DFT results

formula, space group, case, functional, remark, result
SrMgC4, No. 12, -, DFT-r2SCAN, -, average volume per atom 15.5 Å3/atom
RhCu2In, No. 119, -, DFT-HSE06, -, calculated band-gap energy 0.00 eV
Fe5Si, Cmmm, -, DFT-PBEsol, -, formation energy per atom -0.22 eV/atom
CaPS3, No. 148, -, PET-MAD-S 1.6+D3(BJ) (machine-learned potential), without LO-TO splitting, maximum zone-center phonon frequency (no LO-TO splitting) 558 cm^-1
ZnAl5S8, No. 119, "neutral Zn antisite on the S site (next to 3 Al and 1 Zn), 28-atom supercell, elemental reference states", DFT-r2SCAN, -, defect formation energy 4.47 eV
Cs2Cd2SnTe4, No. 12, -, r2SCAN+SOC, -, calculated smallest valence-to-conduction band gap at the same k-point 1.430 eV
Fr2NaTlCl6, Fm-3m, "neutral Tl-on-Na antisite, 40-atom cell, from the pure elements", vdW-DF-cx, doubtful: it includes the strain energy of another functional's geometry, defect formation energy 1.89 eV
Mg14YSn, No. 38, "neutral C at an interstitial site, supercell of 32 atoms", DFT-HSE06, -, "near-Fermi-level density of states (DOS, window half-width ≈ 0.4 eV) 0.355 states/eV per atom"
BSe, No. 42, "two-dimensional structure, 2-layer", r2SCAN+D3(BJ), -, cleaving energy 0.29 J/m^2
Hf3Se, No. 82, -, MACE-MPA-0 (machine-learned potential), -, formation energy per atom -0.58 eV/atom
Ti2IrNiCu2Al2, P-4m2, -, AM05, -, "near-Fermi-level density of states (DOS, window half-width ≈ 0.4 eV) 0.574 states/eV per atom"
Pd2Se3, No. 63, "two-dimensional structure, thickness 1 layer", r2SCAN+D3(BJ), -, cleaving energy 0.38 J/m^2
SrAgCuSi2, No. 119, "Ag-site Cd, 1 out of 5", r2SCAN+SOC, -, "near-Fermi-level density of states (DOS, window half-width ≈ 0.4 eV) 0.290 states/eV per atom"
Ti3MoGa2, P4/mmm, -, DFT-HSE06, -, calculated band-gap energy 0.00 eV
Sr2In2Bi2As, C2/m, "neutral In vacancy, 28-atom cell, from the pure elements", DFT-PBEsol, -, defect formation energy 0.81 eV
V6BC3, C2/m, -, DFT-PBEsol, -, formation energy per atom -0.51 eV/atom